Simulation summary

non-crystalline InGaZnO$_{4}$ formed by cooling at 270 kelvin per picosecond, O atom (of a hydroxyl; neighbours Zn at 1.98 Å (which has 4 O), Zn at 1.99 Å (5 O), In at 2.13 Å (5 O); H at 1.030 Å; 1.03 Å from the defect) at interstitial H (charge +1; as a hydroxyl; nearest metals Zn at 2.4 Å, Zn at 2.5 Å, Zn at 2.6 Å, Ga at 2.6 Å and In at 2.6 Å); r2SCAN with a full core hole (remark: such values missed their lab check; a learned potential made the glass); ΔE$_{onset}$ (O K-edge XAS, relative to the same atom without the defect) 2.04 eV; O K-edge NEXAFS centroid shift referenced to the same atom without the defect 1.49 eV
In-Ga-Zn oxide (amorphous, 5:1:3 metal atomic ratio), O atom (neighbours Ga at 1.95 Å (which has 4 O), In at 2.10 Å (6 O), In at 2.12 Å (6 O); 3.27 Å from the defect) at an O vacancy (charge 0; the missing O was bonded to 1 Ga and 2 Zn; nearest metals Ga at 1.6 Å, Zn at 1.7 Å, Zn at 1.7 Å, Zn at 3.0 Å and Zn at 3.2 Å); r2SCAN with a full core hole (remark: such values missed their lab check; a learned potential made the glass); ΔE$_{onset}$ (O K-edge XAS, relative to the same atom without the defect) -0.24 eV; O K-edge NEXAFS centroid shift referenced to the same atom without the defect 0.10 eV
amorphous-phase In$_{2}$O$_{3}$, O atom (neighbours In at 2.07 Å (which has 4 O), In at 2.11 Å (5 O), In at 2.16 Å (6 O); 2.58 Å from the defect) at an O vacancy (charge 0; the missing O was bonded to 3 In; nearest metals In at 1.7 Å, In at 2.1 Å, In at 2.3 Å, In at 3.3 Å and In at 4.0 Å); r2SCAN with a full core hole (remark: such values missed their lab check; a learned potential made the glass; the structure isn't a minimum in HSE06; it may ionize in a larger cell); ΔE$_{onset}$ (O K-edge XAS, relative to the same atom without the defect) -0.15 eV; O K-edge NEXAFS centroid shift referenced to the same atom without the defect -0.18 eV
amorphous Ga2O3, O atom (neighbours Ga at 1.83 Å (which has 4 O), Ga at 1.92 Å (5 O), Ga at 1.99 Å (3 O); 3.23 Å from the defect) at an O vacancy (charge 0; the missing O was bonded to 3 Ga; nearest metals Ga at 1.6 Å, Ga at 1.6 Å, Ga at 3.0 Å, Ga at 3.1 Å and Ga at 3.8 Å); LAK with a full core hole on r2SCAN geometries (remark: such values missed their lab check; a learned potential made the glass); ΔE$_{onset}$ (O K-edge XAS, relative to the same atom without the defect) -0.55 eV; O K-edge NEXAFS centroid shift referenced to the same atom without the defect 0.00 eV
In-Ga-Zn oxide (amorphous, 4:2:3 metal atomic ratio), O atom (of a hydroxyl; neighbours Zn at 2.02 Å (which has 4 O), In at 2.29 Å (6 O), Zn at 2.32 Å (5 O); H at 0.970 Å; 0.97 Å from the defect) at interstitial H (charge +1; as a hydroxyl; nearest metals Zn at 2.3 Å, Zn at 2.6 Å, Zn at 2.7 Å, In at 2.8 Å and In at 2.8 Å); r2SCAN with a full core hole (remark: such values missed their lab check; a learned potential made the glass); ΔE$_{onset}$ (O K-edge XAS, relative to the same atom without the defect) 1.85 eV; O K-edge NEXAFS centroid shift referenced to the same atom without the defect 0.68 eV
In-Ga-Zn oxide (amorphous, 4:1:1 metal atomic ratio), O atom (neighbours In at 2.06 Å (which has 5 O), In at 2.10 Å (5 O), In at 2.13 Å (5 O); 2.61 Å from the defect) at an O vacancy (charge 0; the missing O was bonded to 2 In and 2 Ga; nearest metals Ga at 1.5 Å, Ga at 1.7 Å, In at 2.3 Å, In at 2.4 Å and Ga at 3.4 Å); LAK with a full core hole on r2SCAN geometries (remark: such values missed their lab check; a learned potential made the glass; the structure isn't a minimum in HSE06); ΔE$_{onset}$ (O K-edge XAS, relative to the same atom without the defect) -0.22 eV; O K-edge NEXAFS centroid shift referenced to the same atom without the defect -0.07 eV
In-Zn-O in the amorphous phase (In:Zn at. ratio 1:1), O atom (neighbours Zn at 1.96 Å (which has 4 O), In at 2.03 Å (5 O), In at 2.13 Å (5 O); 2.53 Å from the defect) at an O vacancy (charge +2; the missing O was bonded to 4 In; nearest metals In at 2.1 Å, In at 2.3 Å, In at 2.6 Å, In at 2.7 Å and Zn at 3.0 Å); r2SCAN with half a core hole (remark: such values missed their lab check; a learned potential made the glass; includes a lasting rearrangement of the glass); ΔE$_{onset}$ (O K-edge XAS, relative to the same atom without the defect) -0.95 eV; O K-edge NEXAFS centroid shift referenced to the same atom without the defect -0.18 eV
amorphous In-Ga-Zn oxide (In:Ga:Zn = 2:1:2), O atom (neighbours Ga at 1.93 Å (which has 4 O), Zn at 1.98 Å (4 O), Zn at 1.99 Å (5 O), In at 2.17 Å (6 O); 2.52 Å from the defect) at an O vacancy (charge 0; the missing O was bonded to 1 In, 1 Ga and 2 Zn; nearest metals Zn at 1.5 Å, Ga at 1.7 Å, In at 1.9 Å, Zn at 2.6 Å and Zn at 3.6 Å); LAK with a full core hole on r2SCAN geometries (remark: such values missed their lab check; a learned potential made the glass); ΔE$_{onset}$ (O K-edge XAS, relative to the same atom without the defect) -0.41 eV; O K-edge NEXAFS centroid shift referenced to the same atom without the defect 0.01 eV
In-Ga-Zn oxide (amorphous, 1:3:2 metal atomic ratio), O atom (of those within 4 Å) whose 1s level changes most at an O vacancy (charge 0); r2SCAN with half a core hole (remark: such values missed their lab check; a learned potential made the glass); highest value over 16 sites of the oxygen K-edge X-ray absorption onset shift, referenced to the same atom without the defect 0.29 eV; O K-edge onset shift std. dev. (1σ, 16 sites) 0.44 eV; O K-edge XAS onset shift vs. the same atom without the defect (mean of the 4 sites with 2 Ga and 1 Zn nearest neighbors) -0.11 eV; O K-edge XAS onset shift vs. the same atom without the defect (mean of the 3 sites with 1 Ga and 3 Zn nearest neighbors) -0.08 eV; O K-edge XAS onset shift vs. the same atom without the defect (mean of the 3 sites with 1 In and 2 Ga nearest neighbors) -0.58 eV; shift of the onset of the O K-edge absorption (relative to the same atom without the defect, mean over the 3 sites where it's bonded to 1 In, 2 Ga and 1 Zn) -0.72 eV
In-Ga-Zn oxide (amorphous, 3:1:1 metal atomic ratio), O atom (of a hydroxyl; neighbours In at 2.12 Å (which has 5 O), In at 2.31 Å (6 O); H at 0.979 Å; 0.98 Å from the defect) at interstitial H (charge +1; as a hydroxyl; nearest metals In at 2.5 Å, Ga at 2.6 Å, In at 2.7 Å, In at 2.7 Å and In at 2.8 Å); r2SCAN with half a core hole (remark: such values missed their lab check; a learned potential made the glass); ΔE$_{onset}$ (O K-edge XAS, relative to the same atom without the defect) 2.20 eV; O K-edge NEXAFS centroid shift referenced to the same atom without the defect 1.55 eV
amorphous In-Ga-Zn oxide (In:Ga:Zn = 2:1:1), O atom (of a hydroxyl; neighbours In at 2.17 Å (which has 5 O), In at 2.29 Å (6 O), In at 2.37 Å (6 O); H at 0.986 Å; 0.99 Å from the defect) at interstitial H (charge +1; as a hydroxyl; nearest metals In at 2.5 Å, Ga at 2.7 Å, In at 2.7 Å, In at 2.8 Å and In at 3.1 Å); r2SCAN with a full core hole (remark: such values missed their lab check; a learned potential made the glass); ΔE$_{onset}$ (O K-edge XAS, relative to the same atom without the defect) 1.93 eV; O K-edge NEXAFS centroid shift referenced to the same atom without the defect 0.92 eV
In-Ga-Zn oxide (amorphous, 5:1:6 metal atomic ratio), O atom (of a hydroxyl; neighbours Zn at 2.03 Å (which has 4 O), In at 2.25 Å (6 O), In at 2.33 Å (6 O); H at 0.971 Å; 0.97 Å from the defect) at interstitial H (charge +1; as a hydroxyl; nearest metals Zn at 2.4 Å, Zn at 2.6 Å, In at 2.7 Å, In at 2.9 Å and Zn at 3.0 Å); LAK with a full core hole on r2SCAN geometries (remark: such values missed their lab check; a learned potential made the glass); ΔE$_{onset}$ (O K-edge XAS, relative to the same atom without the defect) 1.95 eV; O K-edge NEXAFS centroid shift referenced to the same atom without the defect 0.86 eV
In-Ga-O in the amorphous phase (In:Ga at. ratio 1:1), O atom (neighbours Ga at 1.83 Å (which has 4 O), In at 2.14 Å (4 O), In at 2.17 Å (6 O); 2.18 Å from the defect) at an O vacancy (charge +2; the missing O was bonded to 1 In and 2 Ga; nearest metals Ga at 2.3 Å, Ga at 2.3 Å, Ga at 2.6 Å, Ga at 2.8 Å and In at 3.1 Å); r2SCAN with half a core hole (remark: such values missed their lab check; a learned potential made the glass); ΔE$_{onset}$ (O K-edge XAS, relative to the same atom without the defect) -0.17 eV; O K-edge NEXAFS centroid shift referenced to the same atom without the defect -0.19 eV
amorphous In-Ga-Zn oxide (In:Ga:Zn = 10:1:1), O atom (of a hydroxyl; neighbours In at 2.07 Å (which has 6 O), In at 2.26 Å (6 O); H at 0.984 Å; 0.98 Å from the defect) at interstitial H (charge +1; as a hydroxyl; nearest metals Ga at 2.4 Å, In at 2.6 Å, In at 2.9 Å, In at 3.1 Å and In at 3.3 Å); LAK with a full core hole on r2SCAN geometries (remark: such values missed their lab check; a learned potential made the glass; includes a lasting rearrangement of the glass); ΔE$_{onset}$ (O K-edge XAS, relative to the same atom without the defect) 2.39 eV; O K-edge NEXAFS centroid shift referenced to the same atom without the defect 1.09 eV
In-Ga-Zn oxide (amorphous, 1:3:6 metal atomic ratio), O atom (neighbours Ga at 1.86 Å (which has 4 O), Zn at 1.92 Å (3 O), Zn at 2.13 Å (4 O), In at 2.29 Å (6 O); 2.5 Å from the defect) at an O vacancy (charge +2; the missing O was bonded to 1 Ga and 3 Zn; nearest metals Zn at 2.2 Å, Ga at 2.5 Å, Zn at 2.6 Å, Zn at 2.7 Å and Zn at 3.4 Å); LAK with a full core hole on r2SCAN geometries (remark: such values missed their lab check; a learned potential made the glass); ΔE$_{onset}$ (O K-edge XAS, relative to the same atom without the defect) 0.11 eV; O K-edge NEXAFS centroid shift referenced to the same atom without the defect 0.17 eV
amorphous In-Ga-Zn oxide (In:Ga:Zn = 1:1:2), O atom (neighbours Ga at 1.85 Å (which has 4 O), In at 2.08 Å (5 O), In at 2.19 Å (4 O); 3.57 Å from the defect) at an O vacancy (charge 0; the missing O was bonded to 1 In, 1 Ga and 2 Zn; nearest metals Zn at 1.6 Å, In at 1.9 Å, Zn at 2.3 Å, Ga at 2.5 Å and Zn at 3.2 Å); r2SCAN with a full core hole (remark: such values missed their lab check; a learned potential made the glass; it may ionize in a larger cell; includes a lasting rearrangement of the glass); ΔE$_{onset}$ (O K-edge XAS, relative to the same atom without the defect) -0.65 eV; O K-edge NEXAFS centroid shift referenced to the same atom without the defect 0.01 eV
In-Ga-Zn oxide (amorphous, 1:1:4 metal atomic ratio), O atom (neighbours Zn at 1.91 Å (which has 4 O), Zn at 1.93 Å (4 O), Zn at 2.02 Å (3 O), Zn at 2.14 Å (3 O); 2.83 Å from the defect) at an O vacancy (charge 0; the missing O was bonded to 4 Zn; nearest metals Zn at 1.7 Å, Zn at 1.9 Å, Zn at 1.9 Å, Zn at 3.0 Å and In at 3.4 Å); r2SCAN with a full core hole (remark: such values missed their lab check; a learned potential made the glass); ΔE$_{onset}$ (O K-edge XAS, relative to the same atom without the defect) -0.70 eV; O K-edge NEXAFS centroid shift referenced to the same atom without the defect -0.11 eV